Calculated properties

Within B3LYP-D4/C-PCM with 12 explicit outer waters, [Fe(C4H5O6)(H2O)4]²⁺ in aqueous solution (octahedral, sextet, ligand bound by 1 alcohol OH and 1 carboxyl O, protonated at alcohol O, carboxyl O and coordinated alcohol O; ligand, in any protonation state: L-tartrate) is found to have an average Fe–O(carboxyl) bond length of 1.996 Å, a mean bond length from Fe to the ligand's alcohol OH of 2.080 Å, an average Fe–OH₂ bond length of 2.034 Å, a total number of HBs donated to the outer solvating waters of 8 and a number of hydrogen bonds accepted from outer-sphere water molecules of 3.
Fe(C2O4)(H2O)4⁺ (aq) (octahedral, sextet, ligand bound by 2 carboxyl O; ligand, in any protonation state: oxalate) was studied in B3LYP-D4/C-PCM with 12 explicit outer waters, where its average Fe–O(carboxyl) bond length equals 2.001 Å, its average Fe–OH₂ bond length equals 2.062 Å, its total number of HBs donated to the outer solvating waters equals 8 and its number of hydrogen bonds accepted from outer-sphere water molecules equals 4.
[Fe(C2O4)(OH)(H2O)3] (solvent: water) (octahedral, sextet, ligand bound by 2 carboxyl O; ligand, in any protonation state: oxalate) was studied in B3LYP-D4/C-PCM with 12 explicit outer waters, where its average Fe–O(carboxyl) bond length equals 2.038 Å, its mean Fe–OH bond distance equals 1.908 Å, its average Fe–OH₂ bond length equals 2.096 Å, its total number of HBs donated to the outer solvating waters equals 7 and its number of hydrogen bonds accepted from outer-sphere water molecules equals 5.
[Fe(C3H7NO2)(OH)(H2O)4]²⁺ in aqueous solution (octahedral, sextet, ligand bound by 1 carboxyl O, protonated at amine N; ligand, in any protonation state: β-alaninate) was studied in B3LYP-D4/C-PCM with 12 explicit outer waters, where its average Fe–O(carboxyl) bond length equals 2.044 Å, its mean Fe–OH bond distance equals 1.870 Å, its average Fe–OH₂ bond length equals 2.095 Å, its total number of HBs donated to the outer solvating waters equals 9 and its number of hydrogen bonds accepted from outer-sphere water molecules equals 2.